Calculated properties

Q: What does LDA give for the point defect $\mathrm{Sc_{Zr}}$ (site 2 of 4) in rhombohedral Zr$_{4}$V$_{3}$N$_{7}$ [R3m, No. 160] (Sc doping level: 25%)?
A: The density of states within about 0.4 eV of the Fermi level is 0.529 states/eV per atom.

Q: What does HSE12s give for the (10$\bar{1}$0) surface of trigonal PdNiSn$_{2}$ [P$\bar{3}$m1, No. 164] (slab thickness = 13.9 Å) (remark: doubtful)?
A: The work function is 4.22 eV.

Task: estimate the r2SCAN result for the (100) surface of tetragonal In$_{4}$AlP$_{4}$As [I$\bar{4}$m2, No. 119] (slab thickness = 8.3 Å).
Answer: surface energy 0.72 J/m2

Q: What does r2SCAN-L give for the point defect $\mathrm{Zn_{Ru}}$ in orthorhombic RuB$_{2}$ (1-in-8 replacement)?
A: The density of states within about 0.4 eV of the Fermi level is 0.272 states/eV per atom.

Q: What does DD-r2SCANH give for monoclinic La$_{2}$TaNbO$_{8}$ [P2, No. 3]?
A: The calculated widest gap near the Fermi level is 5.771 eV and the calculated gap between filled and empty levels is 5.771 eV.

Task: estimate the r2SCAN result for Sb substituting for Si (site 3 of 3) in Sn3Si5Ge8 [I-4] (1 in 10).
Answer: lattice constant a 5.834 Å, lattice constant c 22.87 Å, mean distance from the doped site to its 4 nearest neighbours 2.676 Å and change in volume per atom 2.307 %

Task: estimate the r2SCAN result for the point defect $\mathrm{Hf_{Zr}}$ (site 2 of 2) in triclinic Lu$_{4}$Zr$_{3}$O$_{12}$ [P$\bar{1}$, No. 2] (1-in-6 replacement).
Answer: lattice constant a 6.261 Å, lattice constant b 6.283 Å, lattice constant c 6.435 Å, mean distance from the doped site to its 6 nearest neighbours 2.106 Å and change in volume per atom -0.155 %

Task: estimate the HSE06 result for the (001) surface of IrBiO4 [P21/c] (11.0 Å film).
Answer: work function 5.61 eV

Task: estimate the WC result for the (100) surface of tetragonal Pt$_{2}$NiZn [I4/mmm, No. 139] (slab thickness = 7.8 Å) (remark: doubtful: it includes the strain energy of another functional's geometry).
Answer: surface energy 2.06 J/m2

Q: What does r2SCAN give for the point defect $\mathrm{Al_{Mn}}$ in α-PbO2-type MnF$_{2}$ (1-in-8 replacement) (remark: doubtful: the moment doesn't fit the electron count, so bands are partly filled on this k-mesh)?
A: The net spin moment of the cell is 4.966 μB and the largest spin moment on one atom is 4.398 μB.

Q: What does optB88-vdW give for a (100) film of Ca2AlF8 (about 13 Å thick (on the ordered crystal's own axes), with Ba for the outermost Ca)?
A: The work function is 6.35 eV.

Q: What does PBEsol give for Ga2In8AsP3Sb6 [Pm]?
A: The energy of mixing from GaIn4As2Sb3 and GaIn4P2Sb3 in the R3m structure is 0.258 meV/atom.

Q: What does r2SCAN give for monoclinic In$_{5}$NP$_{3}$As [Cm, No. 8]?
A: The volume is 23.9 Å³/atom.

Q: What does r2SCAN+rVV10 give for the (010) surface of orthorhombic Sc$_{2}$TiRu$_{3}$Si$_{3}$ [Amm2, No. 38] (slab thickness = 11.6 Å)?
A: The work function is 3.93 eV.

Task: estimate the HSE06 result for the (100) surface of monoclinic Mg$_{2}$GaAl$_{2}$ [P2/m, No. 10] (slab thickness = 13.0 Å) (remark: doubtful: it includes the strain energy of another functional's geometry).
Answer: surface energy 0.78 J/m2

Q: What does N12 give for the (100) surface of tetragonal Hf$_{6}$MoAl [I4/mmm, No. 139] (slab thickness = 11.3 Å)?
A: The work function is 3.83 eV.

Task: estimate the PBEsol result for the (010) surface of monoclinic Ag$_{3}$Cd$_{2}$BiO$_{6}$ [C2/m, No. 12] (slab thickness = 10.1 Å).
Answer: density of states within about 0.2 eV of the Fermi level 0.232 states/eV per atom

Q: What does HSE06 give for the (100) surface of orthorhombic Y$_{2}$Se$_{2}$Te [Immm, No. 71] (slab thickness = 8.4 Å)?
A: The calculated smallest direct gap is 1.899 eV.

Q: What does optPBE-vdW give for the (010) surface of orthorhombic Co$_{2}$PtNi$_{3}$ [Amm2, No. 38] (slab thickness = 7.7 Å) (remark: doubtful: it includes the strain energy of another functional's geometry)?
A: The surface energy is 2.29 J/m2.

Q: What does r2SCAN give for Hf4Ta2Al3C3 [C2/c]?
A: The lattice constant a is 9.598 Å, the lattice constant b is 5.545 Å and the lattice constant c is 14.46 Å.

Task: estimate the r2SCAN+SOC result for the (100) surface of tetragonal TaAs$_{2}$ [I4/mmm, No. 139] (slab thickness = 10.2 Å) (remark: doubtful: it includes the strain energy of another functional's geometry).
Answer: surface energy 1.25 J/m2

Task: estimate the LDA result for the point defect $\mathrm{Y_{La}}$ in tetragonal LaZnAl [P4/nmm, No. 129] (Y doping level: 12.5%).
Answer: density of states within about 0.4 eV of the Fermi level 0.815 states/eV per atom

Task: estimate the r2SCAN+D3(BJ)-ATM result for Mg substituting for V in corundum-type V2O3 [R-3c] (25% Mg).
Answer: density of states within about 0.4 eV of the Fermi level 0.459 states/eV per atom, spin polarisation near the Fermi level 99.98 %, net spin moment of the cell 5 μB and largest spin moment on one atom 1.440 μB

Q: What does HSE06 give for BaCe2ZnS5 [I4/mcm]?
A: The calculated gap between filled and empty levels is 1.593 eV and the largest spin moment on one atom is 0.976 μB.